TM run on TiWSi in Pnma, (001) surface, 8.0 Å film finished: DOS near EF (about ±0.2 eV) = 0.590 states/eV per atom
HISS run on Ni3PtFe3Mn in Imm2 finished: DOS near EF (about ±0.2 eV) = 0.287 states/eV per atom, spin polarization near EF = -30.48 %, highest spin moment of any atom = 4.091 μ_B
DFT (PBEsol) run on MoPt2Cu in P4/mmm, (110) surface, 7.8 Å film finished: DOS near EF (about ±0.2 eV) = 0.915 states/eV per atom
r²SCAN+SOC run on MoTa in P4mm, (110) surface, 9.0 Å film finished: DOS near EF (about ±0.2 eV) = 0.811 states/eV per atom
vdW-DF3-opt1 run on ordered Hf0.5Zr0.5Sb0.5As0.5 in P-3m1, (11-20) surface, 9.7 Å film finished: DOS near EF (about ±0.2 eV) = 0.525 states/eV per atom
hybrid DFT (HSE06) run on Y3Sn7 in Cmmm, (100) surface, 8.7 Å film finished: DOS near EF (about ±0.2 eV) = 0.265 states/eV per atom
hybrid DFT (HSE06) run on Ni2Pt2CoMn in P2/m finished: DOS near EF (about ±0.2 eV) = 0.243 states/eV per atom, spin polarization near EF = -22.22 %, highest spin moment of any atom = 4.034 μ_B
DFT (r2SCAN) run on Cu8Au2Si, (100)-oriented film, about 13 Å thick (on the ordered crystal's own axes), with Pt for the outermost Au (remark: doubtful) finished: DOS near EF (about ±0.2 eV) = 0.281 states/eV per atom
DFT (PBEsol) run on Ni2Pt in C2/m, (100) surface, 7.7 Å film finished: DOS near EF (about ±0.2 eV) = 1.609 states/eV per atom, spin polarization near EF = -66.12 %, highest spin moment of any atom = 0.884 μ_B
hybrid DFT (HSE06) run on Cu4Ag3 in I4/mmm, (100) surface, 5.7 Å film finished: DOS near EF (about ±0.2 eV) = 0.277 states/eV per atom
DFT (r2SCAN) run on Ir3B2 in Fdd2, (010) surface, 6.0 Å film finished: DOS near EF (about ±0.2 eV) = 0.733 states/eV per atom
DFT (PBEsol) run on BaPdNiZn in R3m finished: DOS near EF (about ±0.2 eV) = 0.534 states/eV per atom, Fermi velocity averaged over the Fermi surface = 5.210 10⁵ m/s, polycrystalline shear modulus in the Voigt-Reuss-Hill approximation = 25.35 GPa, polycrystalline Young's modulus (Hill) = 66.46 GPa, C11 = 130.6 GPa, C12 = 47.93 GPa
hybrid DFT (HSE06) run on PtRhFeMg in F-43m, (110) surface, 8.6 Å film finished: DOS near EF (about ±0.2 eV) = 0.308 states/eV per atom, spin polarization near EF = -44.82 %, highest spin moment of any atom = 3.702 μ_B
mBEEF run on Ti3Se in Cmcm finished: DOS near EF (about ±0.2 eV) = 0.715 states/eV per atom
HISS run on Cu2Ag, (11-20)-oriented film, about 8 Å thick ({211} on the underlying cubic axes), with Pt for the outermost Ag finished: DOS near EF (about ±0.2 eV) = 0.195 states/eV per atom
DFT (PBEsol) run on Mg4IrPdIn2 in P-6m2, (11-20) surface, 4.6 Å film finished: DOS near EF (about ±0.2 eV) = 0.488 states/eV per atom